Relaxed structures from a DFT study of the etch step (*NH)2(*O)SiF + H2O(g) → (*NH)2SiF(OH) + *OH (H2O breaking the Si-O back bond) on amorphous Si2N2O with 1.7 NH2, 3.4 OH and 3.4 NH per nm²

They can include metastable forms, forms that only their symmetry keeps from distorting, and reference structures, such as a clean host or a free molecule. Many lattices were held, and may come from another functional. Learned potentials proposed many of the starting structures, and made any amorphous part.

A slab (1 F, 25 H, 38 N, 18 O and 35 Si atoms), relaxed in r2SCAN+rVV10 with the first 43 atoms held:
117
Lattice="10.922 0 0 0.0679 10.7905 0 0 0 25" pbc="T T F"
H 0.708 9.594 6
H 10.115 7.177 6.79
N 0.896 10.101 6.853
H 7.609 5.787 6.981
H 4.85 7.588 7.139
H 3.106 3.447 7.18
H 0.412 4.178 7.151
H 6.426 8.573 7.28
H 3.903 5.499 7.486
H 7.761 3.693 7.649
O 9.733 1.228 7.785
H 4.053 0.94 7.923
N 7.094 8.241 7.956
Si 10.594 10.637 7.956
N 2.712 3.195 8.079
Si 4.576 6.609 8.206
Si 7.427 6.565 8.23
Si 10.137 7.73 8.165
N 9.49 9.339 8.226
N 7.232 0.273 8.261
Si 1.631 9.395 8.302
H 3.095 9.39 8.338
N 7.762 3.069 8.437
Si 1.142 3.917 8.402
H 6.286 0.528 8.525
Si 8.35 1.501 8.583
N 0.922 7.84 8.628
Si 3.59 1.934 8.909
Si 7.85 9.495 8.861
N 6.018 6.035 9.082
N 8.939 6.819 9.06
N 0.775 10.541 9.269
N 3.588 7.161 9.469
O 0.424 2.97 9.571
N 1.164 5.246 9.554
Si 1.85 6.815 9.665
O 4.874 2.335 9.835
O 2.588 1.441 10.069
Si 8.107 3.356 10.133
N 8.503 1.684 10.305
N 9.365 4.446 10.44
Si 9.002 6.091 10.548
Si 0.161 4.258 10.594
Si 1.46 0.438 10.607
N 7.652 9.659 10.613
Si 6.164 5.467 10.73
N 6.687 3.83 10.956
Si 3.834 7.176 11.188
Si 7.761 0.542 11.26
Si 5.559 2.572 11.296
O 10.337 6.613 11.285
N 2.103 7.257 11.348
O 2.455 10.034 11.271
N 7.523 6.317 11.39
O 4.799 5.894 11.501
N 0.433 1.038 11.884
N 6.263 1.114 11.98
O 4.389 8.367 12.148
Si 1.813 8.781 12.072
N 0.142 9.11 12.087
O 4.571 3.386 12.278
N 0.433 4.017 12.313
Si 7.958 9.21 12.322
Si 10.431 7.639 12.55
N 8.797 10.728 12.536
Si 10.464 10.617 12.681
Si 0.841 2.414 12.861
Si 8.009 6.421 13.029
N 8.835 7.92 12.983
N 2.452 2.227 13.331
N 6.634 9.321 13.419
Si 5.926 0.175 13.469
Si 3.694 3.355 13.614
Si 10.751 5.067 13.684
N 8.997 5.151 13.719
N 0.377 6.728 13.688
N 2.313 8.672 13.725
Si 3.991 8.967 13.67
N 4.31 10.671 13.757
O 3.214 4.798 14.181
O 10.896 2.154 14.251
N 6.905 6.449 14.313
O 10.714 10.485 14.317
Si 3.256 1.124 14.42
O 6.629 0.985 14.716
O 6.753 3.711 14.739
Si 6.451 8.098 14.727
N 4.401 2.386 14.837
Si 1.37 7.667 14.771
Si 7.732 4.997 14.936
N 4.783 8.203 14.961
N 0.592 4.559 15.138
Si 0.338 0.898 15.232
Si 6.032 2.369 15.35
H 10.866 9.183 15.408
N 2.015 0.681 15.516
H 0.31 3.667 15.516
Si 2.206 5.016 15.466
H 4.25 7.514 15.486
N 2.328 6.674 15.792
O 0.449 8.478 15.851
H 5.131 5.52 16.018
H 8.204 8.336 16.1
O 7.262 8.531 16.081
H 2.221 0.013 16.253
N 8.243 5.039 16.551
H 9.549 0.965 16.654
O 10.512 1.005 16.662
F 2.666 4.157 16.712
H 9.137 5.453 16.779
H 2.223 6.922 16.77
N 6.357 2.359 17.025
O 5.265 5.499 16.974
H 8.062 4.211 17.108
H 6.18 5.8 17.087
H 6.255 1.478 17.51
H 5.884 3.094 17.543

A slab (1 F, 25 H, 38 N, 18 O and 35 Si atoms), relaxed in r2SCAN+rVV10 with the first 43 atoms held:
117
Lattice="10.922 0 0 0.0679 10.7905 0 0 0 25" pbc="T T F"
H 0.708 9.594 6
H 10.115 7.177 6.79
N 0.896 10.101 6.853
H 7.609 5.787 6.981
H 4.85 7.588 7.139
H 3.106 3.447 7.18
H 0.412 4.178 7.151
H 6.426 8.573 7.28
H 3.903 5.499 7.486
H 7.761 3.693 7.649
O 9.733 1.228 7.785
H 4.053 0.94 7.923
N 7.094 8.241 7.956
Si 10.594 10.637 7.956
N 2.712 3.195 8.079
Si 4.576 6.609 8.206
Si 7.427 6.565 8.23
Si 10.137 7.73 8.165
N 9.49 9.339 8.226
N 7.232 0.273 8.261
Si 1.631 9.395 8.302
H 3.095 9.39 8.338
N 7.762 3.069 8.437
Si 1.142 3.917 8.402
H 6.286 0.528 8.525
Si 8.35 1.501 8.583
N 0.922 7.84 8.628
Si 3.59 1.934 8.909
Si 7.85 9.495 8.861
N 6.018 6.035 9.082
N 8.939 6.819 9.06
N 0.775 10.541 9.269
N 3.588 7.161 9.469
O 0.424 2.97 9.571
N 1.164 5.246 9.554
Si 1.85 6.815 9.665
O 4.874 2.335 9.835
O 2.588 1.441 10.069
Si 8.107 3.356 10.133
N 8.503 1.684 10.305
N 9.365 4.446 10.44
Si 9.002 6.091 10.548
Si 0.161 4.258 10.594
Si 1.464 0.433 10.612
N 7.665 9.656 10.613
Si 6.164 5.461 10.722
N 6.69 3.826 10.953
Si 3.833 7.165 11.195
Si 7.777 0.534 11.253
Si 5.582 2.548 11.279
O 10.329 6.623 11.287
N 2.1 7.246 11.349
O 2.448 10.024 11.289
N 7.515 6.32 11.382
O 4.799 5.882 11.485
N 0.45 1.034 11.901
N 6.273 1.09 11.946
Si 1.807 8.76 12.081
N 0.141 9.1 12.108
O 4.384 8.366 12.161
O 4.606 3.271 12.302
N 0.386 4.024 12.336
Si 7.955 9.225 12.325
N 8.811 10.735 12.537
Si 10.407 7.635 12.562
Si 10.474 10.612 12.697
Si 0.822 2.431 12.87
Si 7.968 6.435 13.028
N 8.811 7.928 12.983
Si 5.904 0.213 13.445
N 2.428 2.312 13.364
N 6.625 9.374 13.418
Si 3.688 3.448 13.595
Si 10.676 5.06 13.717
N 8.92 5.16 13.731
N 0.327 6.706 13.703
N 2.315 8.621 13.738
Si 3.975 8.994 13.673
O 3.437 5.014 13.772
N 4.286 10.714 13.782
O 10.861 2.138 14.243
N 6.874 6.52 14.321
O 10.714 10.465 14.338
Si 3.222 1.192 14.436
H 3.072 5.472 14.567
O 6.555 1.088 14.671
Si 6.45 8.164 14.726
O 6.669 3.802 14.843
Si 1.365 7.589 14.759
N 4.303 2.508 14.935
Si 7.669 5.08 14.991
N 4.764 8.216 14.976
Si 0.311 0.901 15.239
N 0.323 4.522 15.244
H 4.39 7.293 15.168
Si 5.967 2.433 15.384
H 10.955 9.164 15.427
N 1.99 0.699 15.519
H 10.834 3.636 15.513
N 2.238 6.446 15.729
O 0.515 8.44 15.866
H 8.194 8.498 16.092
O 7.243 8.646 16.071
H 2.269 10.773 16.207
H 3.019 3.452 16.339
Si 1.42 5.078 16.407
H 2.816 6.903 16.432
N 8.179 5.127 16.593
H 9.514 0.979 16.655
O 10.476 1.021 16.663
H 8.987 5.652 16.896
N 6.332 2.268 17.043
O 2.476 3.978 16.95
H 8.018 4.317 17.175
H 6.293 1.332 17.425
H 5.919 2.916 17.7
F 0.648 5.51 17.731

A slab (1 F, 25 H, 38 N, 18 O and 35 Si atoms), relaxed in r2SCAN+rVV10 with the first 43 atoms held:
117
Lattice="10.922 0 0 0.0679 10.7905 0 0 0 25" pbc="T T F"
H 0.708 9.594 6
H 10.115 7.177 6.79
N 0.896 10.101 6.853
H 7.609 5.787 6.981
H 4.85 7.588 7.139
H 3.106 3.447 7.18
H 0.412 4.178 7.151
H 6.426 8.573 7.28
H 3.903 5.499 7.486
H 7.761 3.693 7.649
O 9.733 1.228 7.785
H 4.053 0.94 7.923
N 7.094 8.241 7.956
Si 10.594 10.637 7.956
N 2.712 3.195 8.079
Si 4.576 6.609 8.206
Si 7.427 6.565 8.23
Si 10.137 7.73 8.165
N 9.49 9.339 8.226
N 7.232 0.273 8.261
Si 1.631 9.395 8.302
H 3.095 9.39 8.338
N 7.762 3.069 8.437
Si 1.142 3.917 8.402
H 6.286 0.528 8.525
Si 8.35 1.501 8.583
N 0.922 7.84 8.628
Si 3.59 1.934 8.909
Si 7.85 9.495 8.861
N 6.018 6.035 9.082
N 8.939 6.819 9.06
N 0.775 10.541 9.269
N 3.588 7.161 9.469
O 0.424 2.97 9.571
N 1.164 5.246 9.554
Si 1.85 6.815 9.665
O 4.874 2.335 9.835
O 2.588 1.441 10.069
Si 8.107 3.356 10.133
N 8.503 1.684 10.305
N 9.365 4.446 10.44
Si 9.002 6.091 10.548
Si 0.161 4.258 10.594
Si 1.46 0.44 10.606
N 7.651 9.658 10.61
Si 6.165 5.467 10.732
N 6.687 3.829 10.955
Si 3.836 7.176 11.186
Si 7.762 0.539 11.253
Si 5.562 2.569 11.291
O 10.342 6.598 11.288
N 2.104 7.252 11.348
O 2.458 10.036 11.264
N 7.524 6.312 11.397
O 4.799 5.893 11.502
N 0.434 1.04 11.882
N 6.262 1.11 11.965
O 4.388 8.377 12.136
Si 1.811 8.782 12.058
N 0.14 9.105 12.052
O 4.58 3.374 12.285
N 0.42 4.013 12.325
Si 7.962 9.214 12.318
Si 10.431 7.641 12.54
N 8.802 10.731 12.527
Si 10.468 10.608 12.666
Si 0.836 2.408 12.873
Si 8.007 6.431 13.041
N 8.836 7.922 12.966
N 2.451 2.225 13.338
N 6.639 9.336 13.412
Si 5.93 0.182 13.454
Si 3.693 3.354 13.612
Si 10.741 5.071 13.698
N 0.363 6.74 13.699
N 2.308 8.68 13.712
Si 3.988 8.971 13.66
N 8.984 5.155 13.751
N 4.318 10.674 13.763
O 3.206 4.804 14.145
O 10.907 2.128 14.274
N 6.902 6.479 14.328
O 10.735 10.443 14.288
Si 3.255 1.122 14.426
O 6.641 1.013 14.68
Si 6.458 8.142 14.729
O 6.724 3.743 14.802
Si 1.369 7.684 14.765
N 4.392 2.394 14.853
N 4.773 8.186 14.94
Si 7.696 5.037 14.956
N 0.603 4.557 15.146
Si 0.34 0.839 15.225
Si 6.025 2.365 15.349
H 4.258 7.409 15.347
Si 2.221 5.031 15.438
N 2.021 0.658 15.519
H 0.351 3.637 15.481
H 10.731 9.04 15.556
N 2.346 6.685 15.777
O 0.499 8.462 15.909
O 7.335 8.666 15.993
H 2.295 10.749 16.225
H 9.554 0.712 16.633
N 8.187 5.074 16.6
O 10.498 0.9 16.651
F 2.74 4.211 16.696
H 2.141 6.911 16.746
H 9.074 5.526 16.795
H 7.153 8.183 16.828
N 6.374 2.254 17.021
H 8.151 4.167 17.059
H 6.403 1.317 17.402
H 7.133 6.219 17.623
H 5.862 2.854 17.655
O 6.742 7.002 18.078
H 5.807 6.807 18.194

A slab (1 F, 25 H, 38 N, 18 O and 35 Si atoms), relaxed in r2SCAN+rVV10 with the first 43 atoms held:
117
Lattice="10.922 0 0 0.0679 10.7905 0 0 0 25" pbc="T T F"
H 0.708 9.594 6
H 10.115 7.177 6.79
N 0.896 10.101 6.853
H 7.609 5.787 6.981
H 4.85 7.588 7.139
H 3.106 3.447 7.18
H 0.412 4.178 7.151
H 6.426 8.573 7.28
H 3.903 5.499 7.486
H 7.761 3.693 7.649
O 9.733 1.228 7.785
H 4.053 0.94 7.923
N 7.094 8.241 7.956
Si 10.594 10.637 7.956
N 2.712 3.195 8.079
Si 4.576 6.609 8.206
Si 7.427 6.565 8.23
Si 10.137 7.73 8.165
N 9.49 9.339 8.226
N 7.232 0.273 8.261
Si 1.631 9.395 8.302
H 3.095 9.39 8.338
N 7.762 3.069 8.437
Si 1.142 3.917 8.402
H 6.286 0.528 8.525
Si 8.35 1.501 8.583
N 0.922 7.84 8.628
Si 3.59 1.934 8.909
Si 7.85 9.495 8.861
N 6.018 6.035 9.082
N 8.939 6.819 9.06
N 0.775 10.541 9.269
N 3.588 7.161 9.469
O 0.424 2.97 9.571
N 1.164 5.246 9.554
Si 1.85 6.815 9.665
O 4.874 2.335 9.835
O 2.588 1.441 10.069
Si 8.107 3.356 10.133
N 8.503 1.684 10.305
N 9.365 4.446 10.44
Si 9.002 6.091 10.548
Si 0.161 4.258 10.594
Si 1.46 0.438 10.608
N 7.656 9.654 10.607
Si 6.164 5.467 10.731
N 6.687 3.829 10.955
Si 3.832 7.172 11.188
Si 7.762 0.537 11.254
Si 5.562 2.569 11.292
O 10.334 6.614 11.289
N 2.1 7.253 11.348
O 2.452 10.03 11.265
N 7.526 6.313 11.392
O 4.797 5.89 11.499
N 0.441 1.039 11.892
N 6.258 1.103 11.956
O 4.381 8.365 12.149
Si 1.81 8.779 12.067
N 0.139 9.108 12.094
O 4.587 3.375 12.293
N 0.422 4.02 12.322
Si 7.959 9.203 12.312
N 8.798 10.722 12.531
Si 10.427 7.636 12.557
Si 10.464 10.618 12.685
Si 0.847 2.42 12.868
Si 8.006 6.412 13.036
N 8.83 7.916 12.99
N 2.458 2.236 13.347
Si 5.916 0.169 13.44
N 6.622 9.318 13.389
Si 3.713 3.353 13.63
Si 10.735 5.062 13.711
N 0.369 6.724 13.699
N 2.306 8.673 13.72
Si 3.982 8.97 13.669
N 8.977 5.153 13.773
N 4.304 10.672 13.753
O 3.227 4.804 14.169
O 10.895 2.16 14.253
N 6.861 6.456 14.281
O 10.704 10.492 14.326
Si 3.259 1.126 14.433
O 6.64 0.972 14.669
Si 6.437 8.106 14.698
O 6.77 3.694 14.803
Si 1.365 7.675 14.768
N 4.413 2.381 14.861
Si 7.659 5.043 14.973
N 4.773 8.207 14.964
N 0.617 4.551 15.148
Si 0.333 0.908 15.237
Si 6.057 2.328 15.371
Si 2.224 5.036 15.446
H 4.249 7.458 15.413
H 10.883 9.2 15.409
N 2.01 0.681 15.522
H 0.331 3.673 15.554
N 2.336 6.69 15.79
O 0.459 8.49 15.854
H 8.219 8.756 15.875
O 7.291 8.548 16.024
H 2.214 0.021 16.267
N 8 5.211 16.627
O 10.508 1.03 16.666
H 9.545 1.08 16.667
F 2.749 4.229 16.717
H 2.161 6.922 16.763
H 8.555 5.992 16.948
N 6.442 2.19 17.018
H 8.189 4.373 17.164
H 6.344 1.274 17.436
H 4.578 4.778 17.545
H 6.069 5.216 17.527
H 6.084 2.914 17.641
O 5.392 4.768 18.061

A slab (1 F, 25 H, 38 N, 18 O and 35 Si atoms), relaxed in r2SCAN+rVV10 with the first 43 atoms held:
117
Lattice="10.922 0 0 0.0679 10.7905 0 0 0 25" pbc="T T F"
H 0.708 9.594 6
H 10.115 7.177 6.79
N 0.896 10.101 6.853
H 7.609 5.787 6.981
H 4.85 7.588 7.139
H 3.106 3.447 7.18
H 0.412 4.178 7.151
H 6.426 8.573 7.28
H 3.903 5.499 7.486
H 7.761 3.693 7.649
O 9.733 1.228 7.785
H 4.053 0.94 7.923
N 7.094 8.241 7.956
Si 10.594 10.637 7.956
N 2.712 3.195 8.079
Si 4.576 6.609 8.206
Si 7.427 6.565 8.23
Si 10.137 7.73 8.165
N 9.49 9.339 8.226
N 7.232 0.273 8.261
Si 1.631 9.395 8.302
H 3.095 9.39 8.338
N 7.762 3.069 8.437
Si 1.142 3.917 8.402
H 6.286 0.528 8.525
Si 8.35 1.501 8.583
N 0.922 7.84 8.628
Si 3.59 1.934 8.909
Si 7.85 9.495 8.861
N 6.018 6.035 9.082
N 8.939 6.819 9.06
N 0.775 10.541 9.269
N 3.588 7.161 9.469
O 0.424 2.97 9.571
N 1.164 5.246 9.554
Si 1.85 6.815 9.665
O 4.874 2.335 9.835
O 2.588 1.441 10.069
Si 8.107 3.356 10.133
N 8.503 1.684 10.305
N 9.365 4.446 10.44
Si 9.002 6.091 10.548
Si 0.161 4.258 10.594
Si 1.458 0.44 10.608
N 7.653 9.66 10.609
Si 6.163 5.466 10.73
N 6.687 3.829 10.954
Si 3.831 7.173 11.187
Si 7.765 0.54 11.257
Si 5.562 2.571 11.292
O 10.337 6.605 11.293
N 2.1 7.251 11.348
O 2.451 10.029 11.262
N 7.525 6.307 11.39
O 4.797 5.891 11.499
N 0.439 1.04 11.891
N 6.264 1.113 11.969
O 4.383 8.369 12.141
Si 1.804 8.779 12.061
N 0.133 9.107 12.074
O 4.582 3.379 12.284
N 0.418 4.021 12.325
Si 7.958 9.207 12.314
N 8.798 10.725 12.535
Si 10.422 7.64 12.553
Si 10.466 10.614 12.682
Si 0.841 2.42 12.872
Si 8.005 6.411 13.034
N 8.823 7.914 12.973
N 2.455 2.242 13.348
Si 5.913 0.173 13.442
N 6.62 9.325 13.392
Si 3.711 3.358 13.621
Si 10.737 5.071 13.713
N 0.36 6.739 13.708
N 2.302 8.679 13.714
Si 3.977 8.977 13.657
N 4.3 10.678 13.741
N 8.978 5.156 13.776
O 3.232 4.812 14.156
O 10.9 2.148 14.263
N 6.854 6.45 14.277
O 10.719 10.47 14.312
Si 3.257 1.129 14.425
O 6.624 0.947 14.707
Si 6.438 8.095 14.682
N 4.418 2.385 14.848
O 6.799 3.682 14.828
Si 1.365 7.688 14.773
Si 7.665 5.051 14.979
N 4.772 8.217 14.95
N 0.626 4.555 15.144
Si 0.338 0.877 15.231
Si 6.051 2.33 15.382
Si 2.234 5.046 15.436
H 4.245 7.482 15.418
N 2.019 0.669 15.518
H 0.358 3.661 15.528
H 10.768 9.092 15.53
N 2.35 6.698 15.781
O 0.499 8.484 15.905
O 7.395 8.455 15.965
H 7.433 9.39 16.188
H 2.291 10.766 16.231
N 7.997 5.274 16.629
O 10.515 0.994 16.663
H 9.556 1.086 16.66
F 2.767 4.237 16.702
H 2.158 6.92 16.754
H 8.512 6.101 16.905
N 6.403 2.21 17.04
H 8.253 4.471 17.189
H 6.194 1.332 17.496
H 4.595 4.825 17.525
H 6.091 5.258 17.516
H 6.083 2.986 17.623
O 5.405 4.821 18.049

A slab (1 F, 25 H, 38 N, 18 O and 35 Si atoms), relaxed in r2SCAN+rVV10 with the first 43 atoms held:
117
Lattice="10.922 0 0 0.0679 10.7905 0 0 0 25" pbc="T T F"
H 0.708 9.594 6
H 10.115 7.177 6.79
N 0.896 10.101 6.853
H 7.609 5.787 6.981
H 4.85 7.588 7.139
H 3.106 3.447 7.18
H 0.412 4.178 7.151
H 6.426 8.573 7.28
H 3.903 5.499 7.486
H 7.761 3.693 7.649
O 9.733 1.228 7.785
H 4.053 0.94 7.923
N 7.094 8.241 7.956
Si 10.594 10.637 7.956
N 2.712 3.195 8.079
Si 4.576 6.609 8.206
Si 7.427 6.565 8.23
Si 10.137 7.73 8.165
N 9.49 9.339 8.226
N 7.232 0.273 8.261
Si 1.631 9.395 8.302
H 3.095 9.39 8.338
N 7.762 3.069 8.437
Si 1.142 3.917 8.402
H 6.286 0.528 8.525
Si 8.35 1.501 8.583
N 0.922 7.84 8.628
Si 3.59 1.934 8.909
Si 7.85 9.495 8.861
N 6.018 6.035 9.082
N 8.939 6.819 9.06
N 0.775 10.541 9.269
N 3.588 7.161 9.469
O 0.424 2.97 9.571
N 1.164 5.246 9.554
Si 1.85 6.815 9.665
O 4.874 2.335 9.835
O 2.588 1.441 10.069
Si 8.107 3.356 10.133
N 8.503 1.684 10.305
N 9.365 4.446 10.44
Si 9.002 6.091 10.548
Si 0.161 4.258 10.594
Si 1.458 0.441 10.607
N 7.648 9.659 10.615
Si 6.161 5.465 10.728
N 6.686 3.828 10.955
Si 3.835 7.179 11.187
Si 7.761 0.54 11.258
Si 5.562 2.569 11.294
O 10.338 6.605 11.291
N 2.102 7.255 11.348
O 2.451 10.034 11.264
N 7.523 6.31 11.379
O 4.797 5.895 11.498
N 0.436 1.043 11.888
N 6.262 1.111 11.974
O 4.387 8.377 12.141
Si 1.803 8.782 12.06
N 0.132 9.109 12.069
O 4.581 3.382 12.284
N 0.422 4.02 12.325
Si 7.952 9.213 12.331
Si 10.416 7.644 12.548
N 8.797 10.731 12.537
Si 10.464 10.616 12.678
Si 0.842 2.417 12.871
Si 7.992 6.412 13.021
N 8.819 7.913 12.972
N 2.455 2.241 13.346
N 6.632 9.331 13.437
Si 5.926 0.184 13.469
Si 3.704 3.365 13.617
Si 10.733 5.077 13.695
N 0.359 6.744 13.702
N 2.305 8.686 13.712
Si 3.983 8.985 13.658
N 8.98 5.161 13.751
N 4.309 10.686 13.759
O 3.205 4.817 14.146
O 10.906 2.148 14.268
N 6.838 6.435 14.252
O 10.728 10.469 14.305
Si 3.26 1.139 14.433
O 6.626 1.003 14.704
Si 6.433 8.076 14.713
Si 1.361 7.697 14.762
N 4.406 2.409 14.858
O 6.784 3.727 14.867
Si 7.698 5.064 14.977
N 4.762 8.209 14.951
Si 0.338 0.873 15.233
N 0.595 4.566 15.152
Si 6.042 2.366 15.39
Si 2.209 5.05 15.424
H 4.231 7.457 15.385
N 2.02 0.679 15.525
H 0.356 3.636 15.471
H 10.768 9.106 15.524
N 2.331 6.699 15.783
O 0.487 8.483 15.897
O 7.298 8.41 16.062
H 2.294 10.775 16.236
H 7.856 7.673 16.354
N 8.34 5.384 16.522
H 9.348 5.358 16.608
H 9.545 0.927 16.653
O 10.508 0.968 16.661
F 2.749 4.244 16.698
H 2.097 6.915 16.749
N 6.363 2.226 17.053
H 4.555 4.912 17.16
H 7.886 4.978 17.328
O 5.467 5.217 17.264
H 6.18 1.344 17.508
H 5.398 6.148 17.5
H 6.135 3.003 17.658

A slab (1 F, 25 H, 38 N, 18 O and 35 Si atoms), relaxed in r2SCAN+rVV10 with the first 43 atoms held:
117
Lattice="10.922 0 0 0.0679 10.7905 0 0 0 25" pbc="T T F"
H 0.708 9.594 6
H 10.115 7.177 6.79
N 0.896 10.101 6.853
H 7.609 5.787 6.981
H 4.85 7.588 7.139
H 3.106 3.447 7.18
H 0.412 4.178 7.151
H 6.426 8.573 7.28
H 3.903 5.499 7.486
H 7.761 3.693 7.649
O 9.733 1.228 7.785
H 4.053 0.94 7.923
N 7.094 8.241 7.956
Si 10.594 10.637 7.956
N 2.712 3.195 8.079
Si 4.576 6.609 8.206
Si 7.427 6.565 8.23
Si 10.137 7.73 8.165
N 9.49 9.339 8.226
N 7.232 0.273 8.261
Si 1.631 9.395 8.302
H 3.095 9.39 8.338
N 7.762 3.069 8.437
Si 1.142 3.917 8.402
H 6.286 0.528 8.525
Si 8.35 1.501 8.583
N 0.922 7.84 8.628
Si 3.59 1.934 8.909
Si 7.85 9.495 8.861
N 6.018 6.035 9.082
N 8.939 6.819 9.06
N 0.775 10.541 9.269
N 3.588 7.161 9.469
O 0.424 2.97 9.571
N 1.164 5.246 9.554
Si 1.85 6.815 9.665
O 4.874 2.335 9.835
O 2.588 1.441 10.069
Si 8.107 3.356 10.133
N 8.503 1.684 10.305
N 9.365 4.446 10.44
Si 9.002 6.091 10.548
Si 0.161 4.258 10.594
Si 1.462 0.435 10.613
N 7.661 9.657 10.616
Si 6.16 5.458 10.719
N 6.689 3.824 10.953
Si 3.834 7.169 11.195
Si 7.777 0.535 11.254
Si 5.582 2.546 11.279
O 10.329 6.614 11.294
N 2.1 7.246 11.349
O 2.444 10.025 11.288
N 7.512 6.314 11.371
O 4.799 5.884 11.483
N 0.45 1.037 11.902
N 6.274 1.092 11.949
Si 1.799 8.761 12.076
N 0.132 9.098 12.091
O 4.386 8.374 12.156
O 4.611 3.272 12.306
N 0.377 4.023 12.343
Si 7.954 9.233 12.334
N 8.811 10.739 12.539
Si 10.396 7.64 12.561
Si 10.475 10.61 12.695
Si 0.819 2.429 12.879
Si 7.952 6.432 13.015
N 8.798 7.922 12.971
N 2.428 2.318 13.367
N 6.633 9.391 13.442
Si 5.907 0.229 13.454
Si 3.686 3.455 13.593
Si 10.67 5.068 13.716
N 8.91 5.166 13.739
N 0.315 6.718 13.711
N 2.308 8.631 13.733
Si 3.969 9.006 13.667
O 3.433 5.021 13.761
N 4.289 10.726 13.785
O 10.871 2.125 14.259
N 6.826 6.503 14.278
O 10.729 10.445 14.325
Si 3.224 1.202 14.44
H 3.07 5.486 14.555
O 6.558 1.116 14.672
Si 6.448 8.155 14.711
Si 1.362 7.601 14.761
N 4.301 2.525 14.939
O 6.682 3.826 14.971
Si 7.667 5.119 14.998
N 4.757 8.219 14.963
H 4.379 7.294 15.141
Si 0.319 0.869 15.241
N 0.314 4.527 15.244
Si 5.955 2.434 15.424
N 2.001 0.695 15.522
H 10.878 3.607 15.477
H 10.865 9.085 15.526
N 2.248 6.445 15.713
O 0.54 8.422 15.907
O 7.345 8.578 16.009
H 2.289 10.773 16.211
H 3.026 3.457 16.325
Si 1.426 5.081 16.396
H 2.825 6.901 16.417
H 7.689 7.831 16.517
N 8.226 5.383 16.581
H 9.534 0.83 16.67
O 10.488 0.965 16.667
H 9.188 5.672 16.71
O 2.473 3.974 16.937
N 6.257 2.197 17.084
H 7.972 4.713 17.294
H 6.258 1.244 17.421
F 0.658 5.52 17.72
H 5.817 2.8 17.765

A slab (1 F, 25 H, 38 N, 18 O and 35 Si atoms), relaxed in r2SCAN+rVV10 with the first 43 atoms held:
117
Lattice="10.922 0 0 0.0679 10.7905 0 0 0 25" pbc="T T F"
H 0.708 9.594 6
H 10.115 7.177 6.79
N 0.896 10.101 6.853
H 7.609 5.787 6.981
H 4.85 7.588 7.139
H 3.106 3.447 7.18
H 0.412 4.178 7.151
H 6.426 8.573 7.28
H 3.903 5.499 7.486
H 7.761 3.693 7.649
O 9.733 1.228 7.785
H 4.053 0.94 7.923
N 7.094 8.241 7.956
Si 10.594 10.637 7.956
N 2.712 3.195 8.079
Si 4.576 6.609 8.206
Si 7.427 6.565 8.23
Si 10.137 7.73 8.165
N 9.49 9.339 8.226
N 7.232 0.273 8.261
Si 1.631 9.395 8.302
H 3.095 9.39 8.338
N 7.762 3.069 8.437
Si 1.142 3.917 8.402
H 6.286 0.528 8.525
Si 8.35 1.501 8.583
N 0.922 7.84 8.628
Si 3.59 1.934 8.909
Si 7.85 9.495 8.861
N 6.018 6.035 9.082
N 8.939 6.819 9.06
N 0.775 10.541 9.269
N 3.588 7.161 9.469
O 0.424 2.97 9.571
N 1.164 5.246 9.554
Si 1.85 6.815 9.665
O 4.874 2.335 9.835
O 2.588 1.441 10.069
Si 8.107 3.356 10.133
N 8.503 1.684 10.305
N 9.365 4.446 10.44
Si 9.002 6.091 10.548
Si 0.161 4.258 10.594
Si 1.457 0.44 10.613
N 7.657 9.651 10.614
Si 6.161 5.462 10.725
N 6.688 3.826 10.951
Si 7.773 0.528 11.25
Si 3.831 7.2 11.184
Si 5.59 2.538 11.274
O 10.327 6.621 11.293
N 2.103 7.26 11.346
O 2.438 10.031 11.289
N 7.516 6.311 11.376
O 4.797 5.906 11.509
N 0.439 1.048 11.895
N 6.271 1.085 11.948
Si 1.791 8.772 12.087
N 0.124 9.106 12.094
O 4.383 8.387 12.155
O 4.621 3.29 12.289
N 0.397 4.032 12.335
Si 7.947 9.221 12.339
N 8.798 10.733 12.537
Si 10.4 7.641 12.568
Si 10.464 10.621 12.687
Si 0.818 2.437 12.874
Si 7.97 6.417 13.022
N 8.799 7.916 12.981
N 2.43 2.305 13.358
N 6.62 9.362 13.441
Si 5.908 0.208 13.456
Si 3.694 3.413 13.577
H 4.073 5.567 13.604
Si 10.72 5.08 13.73
N 0.342 6.731 13.706
N 2.299 8.653 13.738
Si 3.961 9.008 13.675
N 8.946 5.166 13.75
N 4.287 10.724 13.771
O 3.359 4.966 13.859
O 10.878 2.158 14.26
N 6.814 6.458 14.26
O 10.711 10.492 14.314
Si 3.225 1.186 14.439
O 6.575 1.085 14.672
Si 6.432 8.112 14.715
Si 1.346 7.637 14.792
N 4.326 2.497 14.91
O 6.706 3.795 14.962
Si 7.692 5.09 14.995
N 4.752 8.218 14.955
Si 0.315 0.898 15.242
N 0.424 4.56 15.236
Si 5.973 2.405 15.417
H 4.249 7.443 15.381
H 10.791 9.15 15.417
N 1.997 0.702 15.52
H 0.098 3.637 15.496
O 0.442 8.497 15.849
N 2.227 6.635 15.872
O 7.332 8.505 16.017
H 2.207 0.015 16.236
H 3.208 3.545 16.203
Si 1.57 5.13 16.369
H 7.751 7.755 16.461
N 8.271 5.376 16.565
H 9.54 0.855 16.684
O 10.492 0.995 16.669
H 9.257 5.583 16.678
H 2.428 7.183 16.708
O 2.647 4.018 16.841
N 6.245 2.171 17.08
H 7.956 4.781 17.319
H 6.253 1.218 17.417
F 0.786 5.401 17.74
H 5.785 2.77 17.752
